Relaxed structures from a DFT study of these cases:
- B on Si's site with added H near the interface of SiO2 on Si(001)
- B on Si's site near the interface of SiO2 on Si(001)

They can include metastable forms and reference structures, such as a clean host or a free molecule. Learned potentials proposed many of the starting structures, and made any amorphous part.

A periodic cell (BH6O86Si165, net moment 1 μB), relaxed in r2SCAN:
258
Lattice="12.1738 0 0 0 12.1738 0 -0.3008 0.1299 29.8115" pbc="T T T"
O 0.966 8.333 -0.001
O 5.978 6.076 0.101
Si 9.358 11.247 0.127
O 3.811 1.395 0.211
Si 2.462 8.953 0.404
Si 2.263 0.926 0.542
O 10.413 10.08 0.48
Si 4.491 5.555 0.635
Si 11.729 7.678 0.628
Si 7.112 10.57 0.633
Si 5.29 1.929 0.693
Si 11.907 3.912 0.724
Si 7.465 6.621 0.671
Si 9.561 3.284 0.89
O 9.889 0.296 1.031
Si 2.322 10.986 1.68
Si 3.518 7.342 1.819
Si 6.112 0.088 1.921
Si 1.115 2.441 1.944
Si 7.203 8.593 1.931
Si 10.908 9.429 1.925
Si 8.416 4.968 2.032
Si 12.103 5.871 1.978
Si 4.823 3.742 2.068
Si 9.663 1.401 2.222
Si 4.17 11.57 3.142
Si 5.322 8.016 3.235
Si 0.51 10.427 3.16
Si 2.916 3.152 3.309
Si 1.762 6.649 3.255
Si 9.037 9.101 3.331
Si 7.801 0.7 3.43
Si 11.582 1.796 3.448
Si 6.643 4.293 3.407
Si 10.248 5.564 3.382
Si 1.119 8.56 4.536
Si 3.54 1.232 4.555
Si 5.989 6.188 4.636
Si 4.746 9.813 4.622
Si 10.876 3.691 4.692
Si 2.36 4.928 4.718
Si 8.437 10.974 4.664
Si 12.12 12.121 4.718
Si 7.201 2.493 4.785
Si 9.649 7.352 4.757
Si 1.774 0.624 6.011
Si 5.324 1.849 6.011
Si 0.518 4.32 6.046
Si 4.197 5.544 6.031
Si 11.517 7.985 6.016
Si 2.92 9.172 5.965
Si 6.587 10.382 6.002
Si 10.254 11.573 6.042
Si 9.062 3.085 6.073
Si 7.795 6.745 6.053
Si 5.974 0.036 7.367
Si 9.661 1.245 7.396
Si 1.139 2.468 7.366
Si 4.77 3.692 7.371
Si 8.425 4.914 7.407
Si 12.092 6.15 7.389
Si 3.552 7.369 7.367
Si 7.196 8.572 7.395
Si 10.872 9.773 7.412
Si 2.35 10.984 7.374
Si 7.806 0.654 8.724
Si 11.487 1.874 8.739
Si 2.955 3.098 8.735
Si 6.594 4.284 8.745
Si 10.261 5.537 8.747
Si 1.743 6.741 8.745
Si 5.371 7.964 8.746
Si 4.162 11.599 8.741
Si 9.031 9.159 8.757
Si 0.523 10.417 8.751
Si -0.082 0.075 10.116
Si 3.56 1.272 10.095
Si 7.211 2.47 10.109
Si 10.887 3.707 10.105
Si 2.358 4.911 10.11
Si 5.968 6.114 10.095
Si 9.622 7.325 10.125
Si 1.115 8.571 10.081
Si 4.777 9.792 10.101
Si 8.42 11.01 10.082
Si 9.045 3.105 11.45
Si 11.47 7.947 11.443
Si 2.941 9.171 11.425
Si 10.241 11.635 11.435
Si 1.739 0.704 11.48
Si 5.381 1.868 11.47
Si 0.555 4.288 11.48
Si 4.168 5.515 11.495
Si 7.777 6.711 11.474
Si 6.598 10.423 11.452
Si 2.34 11.007 12.747
Si 6.009 0.066 12.846
Si 9.662 1.297 12.808
Si -0.037 6.129 12.796
Si 3.551 7.375 12.813
Si 7.168 8.577 12.777
Si 10.824 9.787 12.754
Si 1.163 2.503 12.928
Si 4.773 3.675 12.861
Si 8.391 4.88 12.855
Si 0.501 10.387 14.05
Si 10.295 5.527 14.093
Si 8.98 9.207 14.101
Si 4.139 11.587 14.131
Si 7.852 0.743 14.197
Si 11.456 1.878 14.23
Si 1.766 6.747 14.203
Si 5.356 8.018 14.168
Si 3.017 3.077 14.332
Si 6.563 4.245 14.27
Si 9.695 7.381 15.374
Si 10.672 3.699 15.477
Si 5.984 6.197 15.473
Si 1.119 8.622 15.468
Si 8.408 11.045 15.476
Si -0.132 12.133 15.468
Si 3.585 1.138 15.623
Si 2.493 5.005 15.64
Si 4.758 9.825 15.571
Si 7.115 2.402 15.753
O 1.208 4.635 16.616
Si 7.942 6.613 16.656
Si 11.357 8.303 16.735
Si 1.76 0.205 16.804
Si 6.455 10.938 16.78
Si 10.332 11.249 16.814
Si 8.81 3.578 16.902
Si 2.81 9.456 16.863
Si 5.528 1.039 17
Si 4.323 5.646 17.021
O 8.253 5.096 17.188
O 10.802 9.741 17.298
O 2.288 10.925 17.392
H 4.782 4.417 17.741
B 0.894 4.609 17.941
O 7.84 7.671 17.891
O 11.73 7.399 18.021
H 10.104 12.066 18.032
O 1.241 1.065 18.09
O 3.058 8.493 18.187
O 6.902 10.2 18.193
O 9.204 3.081 18.411
O 1.374 3.632 18.744
Si 4.144 7.366 18.665
Si 11.908 6 18.815
Si 7.037 8.711 18.822
O 10.405 5.413 19.034
O 5.537 8.134 18.983
Si 1.695 2.124 19.217
Si 4.723 1.245 19.253
O 3.289 2.014 19.423
Si 9.693 4.081 19.604
O 4.517 11.907 19.854
O 3.733 6.737 20.13
O 5.751 2.072 20.192
O 0.455 6.358 20.21
O 7.85 8.811 20.211
O 10.803 3.28 20.436
O 8.439 4.571 20.474
H 2.211 11.049 20.511
O 0.834 1.817 20.554
O 6.089 5.701 20.774
Si 3.538 11.341 21.047
O 8.681 11.145 21.129
O 10.634 0.78 21.229
O 8.093 1.512 21.162
Si 11.567 2.112 21.226
H 2.401 8.013 21.173
Si 4.719 6.328 21.376
Si 7.287 4.915 21.527
Si 8.108 9.691 21.544
Si 6.616 2.026 21.555
Si 9.132 0.401 21.706
Si 0.532 6.947 21.695
O 4.163 9.997 21.692
O 1.728 8.021 21.859
O 6.722 3.526 22.149
O 11.311 7.669 22.059
O 3.428 0.298 22.203
O 5.092 7.642 22.23
O 4.003 5.2 22.283
O 6.697 9.806 22.311
O 9.182 9.044 22.542
Si 5.229 9.208 22.603
O 5.915 1.073 22.673
O 11.78 2.652 22.734
O 0.729 5.669 22.67
O 7.789 5.851 22.751
Si 4.378 1.115 23.217
O 3.907 2.655 23.155
O 9.975 4.576 23.203
Si 10.387 8.244 23.234
O 9.017 0.44 23.321
Si 3.872 4.206 23.557
Si 10.992 3.504 23.86
Si 8.957 5.655 23.857
O 9.74 7.041 24.116
Si 1.065 5.283 24.191
O 11.287 9.154 24.234
O 4.982 9.406 24.199
O 2.446 4.471 24.258
O 11.309 0.238 24.47
Si 9.85 0.912 24.613
O 4.266 0.447 24.695
O 10.067 2.508 24.73
O 5.031 4.501 24.658
O -0.1 4.301 24.763
O 1.71 11.991 24.967
O 1.156 6.638 25.052
O 4.801 7.038 25.137
O 8.377 5.109 25.255
Si 5.436 8.488 25.46
O 7.064 8.479 25.608
Si 0.234 12.153 25.612
Si 4.933 5.598 25.846
Si 11.184 9.376 25.844
Si 3.1 12.273 25.766
O 9.087 0.448 25.934
O 9.591 9.424 26.109
O -0.234 10.747 26.308
Si 1.124 7.368 26.488
O 2.264 8.517 26.505
O 0.321 1.316 26.565
O 11.869 8.129 26.639
Si 8.072 9.26 26.62
O 2.918 1.392 26.737
Si 7.743 5.065 26.734
O 3.658 5.231 26.749
O 6.264 5.714 26.745
O 3.323 11 26.732
O 7.453 10.747 26.809
O 4.823 8.961 26.887
O 7.47 3.539 27.175
Si 8.271 12.088 27.196
Si 3.328 9.474 27.257
Si 1.561 1.924 27.459
O 1.744 3.544 27.621
O 1.386 6.209 27.612
O 8.72 5.875 27.749
O 7.254 1.025 27.763
Si 2.474 5 27.813
O 8.163 8.472 28.027
Si 7.28 2.51 28.399
O 9.313 11.723 28.376
Si 8.735 7.149 28.786
O 3.021 9.384 28.846
O 1.269 1.204 28.884
H -0.168 4.285 29.127
O 5.886 2.62 29.234
H 6.033 10.488 29.195
O 8.554 2.785 29.349
O 3.172 5.147 29.269
O 10.267 7.419 29.315

A periodic cell (BH6O86Si165, charge +1), relaxed in r2SCAN:
258
Lattice="12.1738 0 0 0 12.1738 0 -0.3008 0.1299 29.8115" pbc="T T T"
O 0.973 8.334 0.003
O 5.983 6.076 0.103
Si 9.367 11.249 0.123
O 3.817 1.397 0.219
Si 2.469 8.954 0.405
Si 2.268 0.928 0.542
O 10.419 10.08 0.481
Si 4.496 5.556 0.635
Si 11.736 7.678 0.626
Si 7.12 10.572 0.628
Si 5.298 1.93 0.693
Si 11.914 3.913 0.726
Si 7.472 6.622 0.666
Si 9.567 3.284 0.889
O 9.897 0.293 1.035
Si 2.328 10.987 1.682
Si 3.524 7.344 1.821
Si 6.118 0.087 1.921
Si 1.12 2.442 1.946
Si 7.21 8.594 1.927
Si 10.913 9.429 1.924
Si 8.422 4.97 2.03
Si 12.109 5.871 1.98
Si 4.83 3.744 2.07
Si 9.669 1.401 2.221
Si 4.177 11.57 3.142
Si 5.33 8.018 3.234
Si 0.517 10.427 3.16
Si 2.923 3.152 3.309
Si 1.769 6.65 3.256
Si 9.042 9.101 3.328
Si 7.806 0.7 3.43
Si 11.587 1.797 3.449
Si 6.651 4.295 3.407
Si 10.253 5.564 3.382
Si 1.126 8.56 4.538
Si 3.546 1.232 4.555
Si 5.996 6.192 4.636
Si 4.753 9.813 4.622
Si 10.88 3.692 4.692
Si 2.366 4.928 4.719
Si 8.442 10.973 4.663
Si 12.124 12.12 4.719
Si 7.206 2.493 4.784
Si 9.653 7.353 4.755
Si 1.779 0.625 6.01
Si 5.331 1.849 6.012
Si 0.523 4.321 6.046
Si 4.203 5.544 6.03
Si 11.521 7.985 6.013
Si 2.929 9.172 5.967
Si 6.593 10.382 6.002
Si 10.257 11.572 6.042
Si 9.066 3.085 6.072
Si 7.802 6.748 6.054
Si 5.979 0.035 7.368
Si 9.663 1.244 7.394
Si 1.143 2.468 7.364
Si 4.774 3.692 7.371
Si 8.428 4.914 7.406
Si 12.096 6.152 7.387
Si 3.562 7.366 7.37
Si 7.201 8.576 7.4
Si 10.876 9.772 7.411
Si 2.356 10.985 7.372
Si 7.811 0.652 8.726
Si 11.489 1.874 8.736
Si 2.959 3.096 8.732
Si 6.598 4.286 8.747
Si 10.263 5.54 8.743
Si 1.747 6.743 8.742
Si 0.527 10.418 8.746
Si 4.167 11.596 8.74
Si 5.382 7.961 8.756
Si 9.036 9.163 8.762
Si -0.077 0.076 10.111
Si 3.566 1.271 10.091
Si 7.206 2.467 10.108
Si 10.889 3.709 10.098
Si 2.364 4.912 10.102
Si 5.976 6.105 10.111
Si 9.624 7.325 10.126
Si 1.122 8.575 10.077
Si 4.777 9.789 10.104
Si 8.421 11.015 10.093
Si 9.048 3.108 11.445
Si 11.471 7.959 11.432
Si 2.941 9.171 11.429
Si 10.255 11.635 11.441
Si 1.746 0.695 11.472
Si 5.381 1.865 11.475
Si 0.557 4.287 11.468
Si 4.164 5.516 11.5
Si 7.788 6.719 11.494
Si 6.596 10.415 11.455
Si 6 0.056 12.845
Si 9.642 1.303 12.807
Si -0.023 6.139 12.768
Si 3.544 7.375 12.818
Si 7.158 8.576 12.794
Si 10.825 9.786 12.761
Si 2.34 11.006 12.753
Si 1.179 2.503 12.905
Si 4.758 3.672 12.861
Si 8.365 4.852 12.87
Si 10.308 5.574 14.08
Si 8.976 9.212 14.106
Si 0.5 10.386 14.054
Si 4.137 11.583 14.139
Si 7.843 0.729 14.196
Si 11.493 1.852 14.22
Si 1.752 6.752 14.205
Si 5.341 8.014 14.184
Si 3.007 3.067 14.338
Si 6.53 4.253 14.285
Si 10.596 3.679 15.364
Si 9.663 7.387 15.396
Si 5.921 6.187 15.507
Si 1.107 8.621 15.477
Si 8.402 11.043 15.49
Si -0.133 12.12 15.488
Si 3.592 1.136 15.629
Si 2.408 4.978 15.635
Si 4.745 9.822 15.583
Si 7.099 2.394 15.726
O 1.037 4.592 16.524
Si 7.896 6.611 16.669
Si 11.347 8.303 16.749
Si 1.769 0.202 16.818
Si 6.447 10.931 16.791
Si 10.32 11.25 16.835
Si 8.787 3.579 16.915
Si 2.8 9.447 16.878
Si 5.534 1.034 17.018
Si 4.237 5.618 17.046
O 8.227 5.086 17.177
O 10.791 9.74 17.31
O 2.28 10.918 17.4
H 4.715 4.387 17.746
B 0.845 4.593 17.89
O 7.837 7.665 17.905
O 11.731 7.398 18.028
O 1.243 1.062 18.098
H 10.099 12.07 18.052
O 3.039 8.485 18.199
O 6.893 10.19 18.199
O 9.213 3.073 18.399
O 1.403 3.635 18.655
Si 4.12 7.356 18.684
Si 11.894 5.99 18.812
Si 7.023 8.704 18.836
O 10.384 5.405 18.986
O 5.524 8.115 18.959
Si 1.704 2.143 19.203
Si 4.723 1.253 19.27
O 3.297 2.041 19.408
Si 9.685 4.085 19.602
O 4.499 11.915 19.85
O 5.757 2.075 20.198
O 0.432 6.305 20.214
O 3.725 6.742 20.154
O 7.83 8.81 20.222
O 10.805 3.3 20.425
O 0.839 1.87 20.538
O 8.424 4.575 20.453
H 2.205 11.051 20.528
O 6.083 5.7 20.775
O 8.694 11.146 21.117
Si 3.534 11.345 21.06
O 10.642 0.796 21.206
O 8.1 1.512 21.154
Si 11.568 2.131 21.222
H 2.409 7.965 21.161
Si 4.723 6.333 21.397
Si 7.285 4.918 21.527
Si 6.627 2.025 21.563
Si 8.111 9.7 21.551
Si 9.145 0.403 21.697
Si 0.523 6.934 21.69
O 4.173 10.005 21.695
O 1.698 8.034 21.805
O 11.3 7.648 22.053
O 3.435 0.31 22.205
O 6.734 3.526 22.151
O 5.108 7.655 22.231
O 4.009 5.21 22.306
O 6.705 9.825 22.321
O 9.189 9.047 22.537
Si 5.238 9.22 22.613
O 5.925 1.071 22.676
O 11.778 2.665 22.728
O 0.75 5.669 22.673
O 7.795 5.858 22.741
Si 4.388 1.119 23.225
O 3.925 2.66 23.158
O 9.974 4.582 23.201
Si 10.389 8.241 23.233
O 9.035 0.442 23.31
Si 3.878 4.207 23.575
Si 10.991 3.512 23.862
Si 8.956 5.659 23.857
O 9.735 7.045 24.119
Si 1.073 5.284 24.198
O 11.297 9.149 24.226
O 4.986 9.412 24.207
O 2.449 4.461 24.27
O 11.323 0.247 24.465
Si 9.86 0.913 24.609
O 4.277 0.448 24.7
O 10.068 2.511 24.726
O 5.038 4.501 24.674
O -0.101 4.308 24.762
O 1.722 11.995 24.967
O 1.167 6.638 25.055
O 4.81 7.04 25.137
O 8.369 5.111 25.25
Si 5.443 8.49 25.466
O 7.071 8.481 25.608
Si 0.244 12.156 25.609
Si 11.192 9.377 25.837
Si 3.109 12.275 25.771
O 9.094 0.445 25.926
Si 4.939 5.604 25.857
O 9.599 9.427 26.099
O -0.226 10.748 26.3
Si 1.129 7.37 26.492
O 2.271 8.519 26.512
O 0.329 1.317 26.566
O 11.874 8.13 26.636
Si 8.082 9.262 26.617
O 2.926 1.394 26.742
Si 7.746 5.067 26.734
O 3.331 11.002 26.736
O 3.661 5.243 26.757
O 6.27 5.721 26.757
O 7.462 10.748 26.811
O 4.83 8.961 26.893
O 7.474 3.541 27.176
Si 8.281 12.089 27.193
Si 3.336 9.475 27.261
Si 1.568 1.927 27.459
O 1.749 3.547 27.622
O 1.386 6.212 27.617
O 8.73 5.875 27.745
O 7.264 1.026 27.76
Si 2.475 5.004 27.817
O 8.178 8.475 28.024
Si 7.287 2.51 28.396
O 9.323 11.728 28.374
Si 8.745 7.149 28.78
O 1.275 1.209 28.886
O 3.03 9.386 28.851
H -0.158 4.285 29.13
O 5.894 2.619 29.237
H 6.036 10.489 29.194
O 8.561 2.785 29.349
O 3.172 5.148 29.276
O 10.275 7.415 29.318

A periodic cell (BH6O86Si165, charge +1), relaxed in r2SCAN:
258
Lattice="12.1738 0 0 0 12.1738 0 -0.3008 0.1299 29.8115" pbc="T T T"
O 0.972 8.323 0.002
O 5.976 6.067 0.1
Si 9.362 11.245 0.111
O 3.814 1.386 0.22
Si 2.467 8.946 0.399
Si 2.263 0.921 0.537
O 10.412 10.076 0.478
Si 4.488 5.548 0.631
Si 11.733 7.672 0.628
Si 7.114 10.564 0.622
Si 5.296 1.917 0.693
Si 11.907 3.905 0.728
Si 7.466 6.614 0.661
Si 9.559 3.276 0.888
O 9.883 0.289 1.027
Si 2.322 10.978 1.681
Si 3.519 7.335 1.822
Si 6.112 0.073 1.923
Si 1.111 2.43 1.948
Si 7.202 8.586 1.925
Si 10.905 9.424 1.922
Si 8.412 4.961 2.029
Si 12.101 5.864 1.983
Si 4.822 3.733 2.067
Si 9.658 1.39 2.219
Si 4.17 11.557 3.145
Si 5.324 8.006 3.236
Si 0.51 10.416 3.161
Si 2.917 3.137 3.311
Si 1.763 6.638 3.257
Si 9.034 9.09 3.329
Si 7.798 0.685 3.435
Si 6.641 4.281 3.408
Si 10.243 5.552 3.383
Si 11.577 1.782 3.45
Si 1.118 8.548 4.541
Si 3.537 1.217 4.562
Si 5.985 6.176 4.641
Si 4.745 9.799 4.628
Si 10.866 3.677 4.695
Si 2.355 4.913 4.72
Si 8.433 10.957 4.671
Si 12.115 12.107 4.723
Si 7.194 2.477 4.79
Si 9.642 7.34 4.758
Si 1.769 0.607 6.016
Si 5.32 1.83 6.024
Si 0.511 4.305 6.047
Si 4.191 5.526 6.036
Si 11.511 7.971 6.015
Si 2.92 9.156 5.971
Si 6.584 10.364 6.012
Si 10.248 11.556 6.049
Si 9.052 3.071 6.079
Si 7.79 6.732 6.06
Si 9.65 1.229 7.402
Si 1.128 2.451 7.368
Si 4.758 3.673 7.382
Si 8.411 4.899 7.416
Si 12.084 6.136 7.389
Si 3.549 7.348 7.376
Si 7.188 8.556 7.414
Si 10.866 9.754 7.418
Si 2.343 10.965 7.381
Si 5.965 12.186 7.384
Si 7.801 0.636 8.738
Si 11.478 1.856 8.744
Si 2.94 3.075 8.743
Si 10.252 5.523 8.747
Si 1.733 6.724 8.747
Si 6.579 4.272 8.761
Si 5.365 7.938 8.768
Si 9.029 9.14 8.771
Si 0.515 10.394 8.758
Si 4.151 11.566 8.757
Si -0.091 0.054 10.119
Si 3.541 1.244 10.099
Si 7.192 2.453 10.118
Si 10.882 3.695 10.103
Si 2.347 4.897 10.112
Si 5.95 6.087 10.135
Si 9.617 7.303 10.139
Si 1.106 8.549 10.092
Si 4.75 9.753 10.129
Si 8.41 10.993 10.099
Si 10.243 11.611 11.449
Si 1.728 0.658 11.489
Si 5.357 1.851 11.474
Si 9.042 3.101 11.453
Si 0.546 4.274 11.481
Si 4.134 5.498 11.533
Si 7.777 6.699 11.502
Si 11.462 7.927 11.456
Si 2.913 9.121 11.468
Si 6.582 10.393 11.456
Si 9.63 1.288 12.801
Si -0.034 6.112 12.81
Si 7.143 8.555 12.798
Si 10.807 9.76 12.773
Si 2.307 10.96 12.78
Si 5.97 12.211 12.829
Si 1.174 2.485 12.902
Si 4.739 3.646 12.876
Si 8.368 4.845 12.885
Si 3.48 7.325 12.892
Si 10.305 5.557 14.132
Si 8.955 9.198 14.119
Si 0.47 10.326 14.098
Si 4.122 11.542 14.137
Si 7.805 0.735 14.164
Si 11.484 1.861 14.203
Si 5.324 7.992 14.186
Si 6.527 4.238 14.284
Si 1.699 6.663 14.334
Si 2.999 3.02 14.357
Si 10.635 3.666 15.416
Si 9.674 7.401 15.436
Si 5.945 6.18 15.495
Si 8.352 11.058 15.451
Si -0.139 12.131 15.455
Si 3.582 1.089 15.625
Si 1.038 8.564 15.575
Si 4.73 9.791 15.587
Si 7.086 2.381 15.722
Si 2.414 4.852 15.741
Si 7.902 6.597 16.671
Si 1.756 0.153 16.81
Si 6.425 10.922 16.789
Si 10.251 11.393 16.771
Si 8.792 3.554 16.906
Si 11.241 8.426 16.878
Si 2.784 9.402 16.88
Si 5.522 1.026 17.011
Si 4.298 5.597 17.038
O 8.226 5.065 17.157
O 10.701 9.903 17.293
B 1.229 4.54 17.389
O 2.265 10.873 17.391
O 0.468 5.643 17.592
H 4.795 4.386 17.76
H 10.009 0.094 17.947
O 7.825 7.634 17.922
O 1.239 0.97 18.117
O 3.036 8.45 18.205
O 6.894 10.175 18.185
O 1.284 3.578 18.339
O 11.391 7.731 18.341
O 9.183 3.064 18.409
Si 4.129 7.331 18.68
Si 11.739 6.237 18.818
Si 7.021 8.693 18.836
O 10.384 5.384 18.905
O 5.52 8.112 18.972
Si 1.667 2.186 19.08
Si 4.667 1.305 19.235
O 3.267 2.153 19.304
Si 9.662 4.105 19.577
O 4.39 11.976 19.816
O 5.707 2.096 20.188
O 0.404 6.244 20.173
O 3.72 6.726 20.153
O 7.833 8.817 20.218
O 0.823 2.017 20.447
O 8.415 4.645 20.416
O 10.755 3.366 20.463
H 2.161 11.028 20.581
O 6.078 5.715 20.781
O 8.074 1.49 21.097
H 2.413 7.914 21.084
O 8.734 11.144 21.114
Si 3.496 11.374 21.062
O 10.649 0.84 21.151
Si 11.564 2.187 21.185
Si 4.723 6.351 21.401
Si 6.613 2.021 21.528
Si 7.284 4.929 21.516
Si 8.132 9.704 21.542
Si 0.529 6.908 21.646
Si 9.158 0.425 21.657
O 1.68 8.035 21.696
O 4.208 10.065 21.687
O 11.306 7.607 22.035
O 6.756 3.52 22.117
O 3.404 0.344 22.204
O 5.098 7.689 22.211
O 4.019 5.235 22.325
O 6.731 9.835 22.325
O 9.209 9.031 22.517
O 5.916 1.069 22.648
O 0.806 5.661 22.636
Si 5.252 9.251 22.602
O 11.794 2.667 22.709
O 7.791 5.85 22.747
Si 4.386 1.129 23.215
O 3.942 2.676 23.16
O 9.973 4.571 23.191
Si 10.402 8.219 23.215
O 9.056 0.496 23.271
Si 3.895 4.219 23.584
Si 11.008 3.513 23.845
Si 8.959 5.648 23.854
O 9.743 7.032 24.108
Si 1.095 5.293 24.174
O 11.312 9.129 24.205
O 4.994 9.424 24.199
O 2.467 4.469 24.283
O 11.329 0.237 24.447
Si 9.875 0.922 24.59
O 4.282 0.451 24.689
O 10.106 2.514 24.733
O -0.087 4.326 24.733
O 5.058 4.506 24.68
O 1.175 6.655 25.022
O 1.73 11.989 24.954
O 4.81 7.046 25.13
O 8.38 5.102 25.252
Si 5.446 8.496 25.455
O 7.074 8.481 25.596
Si 0.25 12.148 25.593
Si 11.199 9.366 25.815
Si 3.115 12.273 25.76
O 9.097 0.439 25.898
Si 4.952 5.614 25.858
O 9.605 9.419 26.076
O -0.221 10.738 26.279
Si 1.135 7.368 26.47
O 2.276 8.517 26.501
O 0.334 1.306 26.555
O 11.878 8.123 26.62
Si 8.09 9.258 26.603
O 2.93 1.389 26.733
Si 7.752 5.068 26.733
O 3.334 11 26.729
O 3.68 5.243 26.763
O 6.284 5.742 26.752
O 7.473 10.745 26.799
O 4.834 8.963 26.885
O 7.461 3.546 27.178
Si 8.291 12.089 27.174
Si 3.338 9.473 27.253
Si 1.571 1.92 27.449
O 1.754 3.541 27.61
O 1.39 6.202 27.587
O 7.274 1.026 27.74
O 8.74 5.868 27.746
Si 2.479 4.999 27.805
O 8.187 8.47 28.011
Si 7.285 2.504 28.391
O 9.327 11.727 28.362
Si 8.745 7.145 28.776
O 3.026 9.38 28.844
O 1.276 1.207 28.879
H -0.161 4.275 29.133
O 5.894 2.598 29.235
H 6.025 10.48 29.191
O 8.559 2.781 29.344
O 3.16 5.147 29.272
O 10.273 7.411 29.319
